Computed values

Crystal & Space group & Case & Theory & Remark & Result \\
\hline
Cr1 F1 Se2 Si1 & P4/mmm, #123 & - & r2SCAN+SOC & - & orbital moments (spins along a, Cr) -0.017 μB \\
Cd4Al6O12S & I-43m & at 600 K & r2SCAN & - & frequency below which heat is carried (50%) 42 cm-1; frequency below which heat is carried (90%) 178 cm-1 \\
Au1 I1 & P4_2/ncm, #138 & - & HSE06+SOC & - & undoped carriers of each sign (900 K) 5.1e+14 per cm³ \\
Ag2 Cd1 S3 Se1 Sn1 & Cm, #8 & - & r2SCAN+rVV10 & - & rms displacement at 298 K (Sn, a) 0.121 Å; rms displacement at 298 K (Sn, b) 0.118 Å; rms displacement at 298 K (Sn, c) 0.122 Å; rms displacement at 298 K (Se, a) 0.131 Å; rms displacement at 298 K (Se, b) 0.213 Å; rms displacement at 298 K (Se, c) 0.146 Å \\
Cu1 In4 Ir1 & P4/mmm, #123 & - & r2SCAN & - & field gradient Vzz (Ir) -1.33 ×10²¹ V/m²; field gradient's asymmetry (Ir) 0.00; quadrupole coupling size (Ir) 26.2 MHz; highest NQR line (Ir) 13.1 MHz \\
Bi2 S1 Se2 & R-3m, #166 & p-type conduction & HSE06+SOC & - & highest power factor over relaxation time (600 K) 37 ×10¹⁰ W/(m K² s); highest power factor over relaxation time (900 K) 63 ×10¹⁰ W/(m K² s) \\
Lu1 O4 Ta1 & I4_1/a, #88 & Cl at the O position, in the growth that favours it most & r2SCAN with HSE06 band edges & further charges may be stable & formation energy with Fermi level in mid gap 1.34 eV \\
P21 Te2O5(001) on F-43m CdS(110) & - & - & r2SCAN+rVV10 with HSE06 band edges & - & valence offset (film less substrate) -1.66 eV; conduction offset (film less substrate) -0.44 eV \\
MnRh4Al3 & I4/mmm & - & r2SCAN+SOC & - & orbital moments (spins along c, Mn) 0.019 μB; orbital moments (spins along c, Rh) 0.004 μB; orbital moments (spins along a, Mn) 0.017 μB; orbital moments (spins along a, Rh) 0.004 μB \\
Mg3 O8 V2 & R-3m, #166 & Tm at the Mg position, in the growth that favours it most & r2SCAN with HSE06 band edges & further charges may be stable & formation energy with Fermi level in mid gap 0.60 eV \\
Ir1 K4 O6 & R-3c, #167 & - & r2SCAN & - & field gradient Vzz (Ir) 22.1 ×10²¹ V/m²; field gradient's asymmetry (Ir) 0.08; quadrupole coupling size (Ir) 435 MHz; highest NQR line (Ir) 218 MHz \\
Na3 Pu2 Sc1 Se6 & C2/m, #12 & - & HSE06 & - & calculated band gap 1.94 eV \\
Bi12TiO20 & I23 & Al on Ti's site, in the growth that favours it most & r2SCAN with HSE06 band edges & - & formation energy with Fermi level in mid gap 0.27 eV \\
Ca2 O8 W3 & Cm, #8 & - & r2SCAN+U & - & rms displacement along one axis at 298 K (Ca) 0.076 Å; rms displacement along one axis at 298 K (W) 0.054 Å; rms displacement along one axis at 298 K (O) 0.074 Å \\
Au1 Mg6 Pd2 & P-3m1, #164 & Mössbauer hyperfine parameters of 197Au & r2SCAN & - & quadrupole splitting (Au) 0.42 mm/s; field gradient Vzz (Au) 3.93 ×10²¹ V/m²; field gradient's asymmetry (Au) 0.00 \\
Au1 Ba3 In1 & Fmmm, #69 & - & r2SCAN & - & field gradient Vzz (Au) -4.07 ×10²¹ V/m²; field gradient's asymmetry (Au) 1; quadrupole coupling size (Au) 53.8 MHz; highest NQR line (Au) 31.0 MHz \\
Cu1 Pt2 Rh1 & I4/mmm, #139 & - & r2SCAN & - & field gradient Vzz (Pt) 2.64 ×10²¹ V/m²; field gradient's asymmetry (Pt) 0.00 \\
Ge3 S14 Y6 & P3, #143 & - & r2SCAN+SOC & The undoped crystal's own electrons and holes change the coefficient by 10 μV/K or more up to 10¹⁸ per cm³ at 900 K, and the second set's often at heavier doping and lower temperature too. Those values hang on the gap, and on giving electrons and holes the same relaxation time. r2SCAN usually makes a gap too narrow. HSE06 gives these bands a gap of 1.98 eV; The holes are so heavy that they may hop rather than move in bands, which the calculation assumes & undoped conductivity over relaxation time (900 K) 0.0012 ×10¹⁸ per Ω m s \\
NaFe3O5 & Pnnm & - & r2SCAN+SOC & - & magnetic anisotropy constant 0.40 MJ/m³; magnetic anisotropy energy 0.080 meV per magnetic atom \\
Fe3 Mn1 Nb2 & P6_3/mmc, #194 & - & r2SCAN+SOC & - & magnetic anisotropy constant -1.22 MJ/m³; magnetic anisotropy energy -0.16 meV per magnetic atom \\
MgTiCo2 & P4/mmm & - & r2SCAN+SOC & - & orbital moments (spins along [1 −1 0], Co) 0.041 μB; orbital moments (spins along c, Co) 0.043 μB \\
monolayer Bi2Te3 on IrO2(110) & - & - & r2SCAN+rVV10 with HSE06 band edges & the sheet didn't stay whole; this method failed a lab check: a barrier's change between two contacts, against spectra & electron barrier -0.35 eV; hole barrier 0.788 eV \\
Ca2 In1 N1 & Cmcm, #63 & neutral Ca-site vacancy, site 4c at 0 0.28 0.25, Ca-rich & r2SCAN & ends as In on Ca's site beside a vacancy of In & formation energy 2.15 eV \\
cubic LiI & - & - & HSE06+D3 & - & highest phonon at Γ with LO-TO splitting 304 cm⁻¹; LO phonon at Γ 304 cm⁻¹ \\
Cu2 La1 O2 Te2 Y1 & P4mm, #99 & - & r2SCAN+SOC & - & undoped carriers of each sign (600 K) 2.7e+14 per cm³ \\
Ni2 Pt5 Zn1 & Pbam, #55 & - & r2SCAN & - & field gradient's asymmetry (Ni) 0.67 \\
La2 O5 Si1 & C2/c, #15 & electrons in the conduction band & HSE06+SOC & - & Seebeck coefficient at 900 K (doping 1e+21 per cm³) -25 μV/K \\
Fe1 O4 Ta1 & P2/c, #13 & - & r2SCAN+SOC & - & orbital moments (spins along [−0.60 0 1], Fe) 0.015 μB; orbital moments (spins along b, Fe) 0.014 μB \\
Mn3Ni12Ge & P4/mmm & - & r2SCAN+SOC & - & magnetic anisotropy constant 0.033 MJ/m³; magnetic anisotropy energy 0.0036 meV per magnetic atom \\
Bi2O2Se (101)/Ba2PbO4 (001) & - & - & r2SCAN+rVV10 with HSE06 band edges & - & conduction offset (film less substrate) -0.07 eV \\
Sc4Ir2Au & R-3m & - & r2SCAN & - & field gradient Vzz (Ir) 1.40 ×10²¹ V/m²; field gradient's asymmetry (Ir) 0.00; quadrupole coupling size (Ir) 27.6 MHz; highest NQR line (Ir) 13.8 MHz; field gradient Vzz (Au) -1.36 ×10²¹ V/m²; field gradient's asymmetry (Au) 0.00 \\
Mn2Pd2PtAu2 & C2/m & - & r2SCAN+SOC & - & orbital moments (spins along b, Pt) 0.019 μB \\